When CuZnO2 (space group P3m1) is calculated with r²SCAN, the length of lattice vector a is 3.190 angstrom, the unit cell dimension c is 15.69 angstrom, the density is 5.800 g/cm3, the average nearest-neighbor distance is 1.943 angstrom, the distance from zinc to the closest atom in its first coordination shell is 1.941 angstrom and the longest Zn–X distance (X = first-shell neighbor) is 2.008 angstrom.